First-principles data

formula & symmetry & theory & heat of formation [eV per atom] \\
\hline
Co$_{3}$Pt$_{4}$Si & No. 65 & r2SCAN & -0.29 \\
Mn2Pd3Pb & Pmmm & r2SCAN & -0.38 \\
SrIrO3 & P6322 & r2SCAN & -1.80 \\
Ge$_{17}$Te$_{2}$ & No. 166 & r2SCAN+rVV10 & 0.03 \\